{"compound": "BeSnAsP", "space_group": "Cc", "system": "(010) surface plane, terminated by As over Sn", "method": "DFT-r2SCAN", "onset of empty surface states below the bulk CB edge [eV]": 0.39, "azimuthally averaged tensile surface stress [N/m]": 0.5}
{"compound": "Na2Pd3O4", "space_group": "Immm", "system": "(013) surface plane, terminated by NaO over Pd", "method": "DFT-r2SCAN", "onset of empty surface states below the bulk CB edge [eV]": 0.46, "azimuthally averaged tensile surface stress [N/m]": 0.8}
{"compound": "Sr2ScO3F", "space_group": "P4/nmm", "system": "(100) surface plane, terminated by Sr2ScO3F over Sr2ScO3F", "method": "DFT-r2SCAN", "onset of empty surface states below the bulk CB edge [eV]": 0.87, "azimuthally averaged tensile surface stress [N/m]": 0.9}
{"compound": "SiAsSe3", "space_group": "R-3", "system": "(01-18) surface plane, terminated by Se over Se, As (out of SiAs), Si (out of SiAs), Se, Se and Se", "method": "r2SCAN+rVV10", "onset of empty surface states below the bulk CB edge [eV]": 0.11, "azimuthally averaged tensile surface stress [N/m]": 0.1}
{"compound": "Ba2VN3", "space_group": "Cmce", "system": "(021) surface plane, terminated by Ba over N, Ba, N, V, N and BaN2", "method": "DFT-r2SCAN", "onset of empty surface states below the bulk CB edge [eV]": 0.40, "azimuthally averaged tensile surface stress [N/m]": 1.2}
{"compound": "MnCr2O4", "space_group": "Fd-3m", "system": "(100) surface, ending in half a plane of Mn over 2 O", "method": "r2SCAN+U", "onset of empty surface states below the bulk CB edge [eV]": 0.58, "azimuthally averaged tensile surface stress [N/m]": 2.0}
{"compound": "LuBi3O6", "space_group": "R-3", "system": "(21-34) surface, ending in O over O and Bi2O", "method": "DFT-r2SCAN", "onset of empty surface states below the bulk CB edge [eV]": 0.14, "azimuthally averaged tensile surface stress [N/m]": 0.7}
{"compound": "Th3N4", "space_group": "R-3m", "system": "(01-15) surface plane, terminated by N over ThN", "method": "DFT-r2SCAN", "onset of empty surface states below the bulk CB edge [eV]": 0.15, "azimuthally averaged tensile surface stress [N/m]": 1.6}